Compound  Symmetry  System  Functional  Remark  Magnetic moment [μB per atom]  observed
TaMnSe5  P21/m, monoclinic  +1.5% uniaxial deformation along [010]  EV93  not the ground state  0.54  -
MnNi7  I4/mmm, tetragonal  in the unit cell of MnFe7  r2SCAN meta-GGA  -  1.01  -
FeCo4Pd2Pt3  Pmm2, orthorhombic  -  vdW-DF2  -  1.16  -
KNaPuCl6  Cm, monoclinic  -  PBEsol+SOC  -  0.41  -
ScMn2B6  Immm  on the lattice of YMn2B6  DFT (PBEsol)  -  0.12  -
hexagonal close-packed Ni  -  +3% uniaxial deformation along [0001]  DFT-LDA  -  0.59  unstrained Ni (fcc, Fm-3m): saturation moment per atom = 0.61 μB (298 K)
Mn5In2Al  I4/mmm, tetragonal  -  HSE06 hybrid DFT  -  2.21  -
CaCuFeGe2  I-4m2, tetragonal  (001) biaxial strain, ε = -1.2%  optB88-vdW  not the ground state  0.37  -
KTiCl3  P63/mmc, hexagonal  -  AM05  doubtful  0.23  -
MnSO4  Cmcm  -  mBJ  -  0.83  -
Zr3VSe8  R-3m, rhombohedral  -  TM  -  0.09  -
MnPt2Ni5  Cmmm, orthorhombic  in the unit cell of MnFe2Ni5  LDA (VWN)  -  0.58  -
ZrCuAl  Imma, orthorhombic  -  v2-sregTM  doubtful: a missing or small moment may come from starting with too little spin, or none  0.00  -
CaMn3SiGe3O12  R-3, rhombohedral  -  MS1  not the ground state  0.75  -
MgMnCoPt  P-42m, tetragonal  (100) biaxial strain, ε = -1%  HSE06 hybrid DFT  doubtful: the cells may be in different spin or electronic states, so their differences needn't come from the stated change  1.51  -
Ti4CoSe8  C2/m, monoclinic  -  HSE06 hybrid DFT  -  0.08  -